Calculated properties

| compound | system | functional | remark | result |
|---|---|---|---|---|
| a-InZnO (In:Zn = 1:1) | O atom (bonded to 2 In and 2 Zn; 3.93 Å from the defect) at interstitial H (charge +1; as a hydroxyl; nearest metals Zn at 2.2 Å, In at 2.6 Å, In at 2.7 Å, In at 2.7 Å and In at 2.9 Å) | r2SCAN meta-GGA | not checked against measurements; a learned potential made the glass; without the cell's charged background, about 0.2 eV higher per unit of positive charge; with the core hole its sign may differ | initial-state O 1s binding-energy shift (relative to its element's mean in the defect-free film) 0.39 eV; initial-state O 1s binding-energy shift (relative to the same atom without the defect) 0.17 eV |
| reaction of MoCl4 with HBr to form MoBrCl3 and HCl in the gas phase | - | ωB97M-V//ωB97X-D3(BJ) | - | Eckart tunneling factor at the highest transition state (100 °C) 1; Eckart tunneling factor at the highest transition state (200 °C) 1; Eckart tunneling factor at the highest transition state (300 °C) 1; Eckart tunneling factor at the highest transition state (400 °C) 1 |
| clean Al(111) | band of the Al-Si stretch of Si bonded to Al and three C (mixed with the motion of the slab's own bonds; 2 modes per cell) at the reacting site before the step SiMe3* → SiMe2* + Me* (earlier: SiMe3(NMe2) dissociates at its bond to NMe2), 1.1 nm² cell | r²SCAN+rVV10 | - | mean length of the stretching bonds 2.510 Å; Cartesian force constant between the bond's two atoms (along the bond) 5.5 eV/Å²; share of the named motion in the band 28 % |
| extra hydrogen atom in an interstitial position near the boundary between SiO2 (amorphous) and MoS2 (monolayer) | 0.4 Å into the monolayer MoS2 from interface 1, bonded to 1 O at charge +1, bonded to 1 H at charge -1 | r²SCAN+rVV10 | one site in one model; includes a wider rearrangement of the stack; the defect moves or rebonds away from this site; its depth differs with its charge; the same calculation in HSE06 missed its lab check | transition level above valence band of monolayer MoS2 (+1/-1) 1.30 eV |
| baddeleyite-type HfO2 | Lu–In complex (Lu_Hf–In_Hf), net spin 0 μB at charge 0 and 1 μB at charge -1 | r²SCAN + one-dimensional multiphonon theory with HSE06 coupling | one charge is never the lowest (negative U); one vibration describes it poorly; the host also self-traps holes; from an extrapolated curve; other routes probably dominate; such values missed their lab check badly, and real capture can be far faster | direct multiphonon capture cross-section at 300 K (hole capture at charge -1) 3.1e-22 cm² |
| substitutional Mn on the Co site at the coincidence-site-lattice interface between Si-terminated CoSi2(111) and bilayer graphene | one solute atom per 1.10 nm², matched at 3:7 surface cells, rotated by 10.9°, graphene strained by 0.1% and 0.1% | r²SCAN+rVV10 | the same calculation in r2SCAN missed its lab check; an idealized interface, with no sites tried inside the graphene | Rice-Wang change in the work of separation per solute atom (negative if embrittling) (solute on the CoSi2 fracture surface) -0.01 eV; change in the work of separation per area (solute on the CoSi2 fracture surface) 0.00 J/m² |
| reactant-side complex (gas-phase oxidative addition, Mo(C6H6)(CO)2 + CH3CH2I → Mo(C2H5)(C6H6)I(CO)2) | singlet | PW6B95-D3(BJ)//ωB97X-D3(BJ) | not checked against measurements | enthalpy at 298 K relative to the separated reactants -107.2 kJ/mol |
| a-InGaZnO4 (cooling rate 3 K/ps) | Ga atom (neighbours O at 1.75, 1.77 and 1.78 Å; nearest metal Ga at 3.07 Å; 2.72 Å from the defect) at an O vacancy (charge +2; the missing O was bonded to 1 Ga and 2 Zn; nearest metals Zn at 2.2 Å, Ga at 2.7 Å, Zn at 2.8 Å, Zn at 3.0 Å and Ga at 3.5 Å) | HSE06 on r²SCAN geometries | such values missed their lab check; a learned potential made the glass; includes a lasting rearrangement of the glass | quadrupole coupling C_Q of ⁷¹Ga 64.8 MHz; field-gradient asymmetry η 0.18 |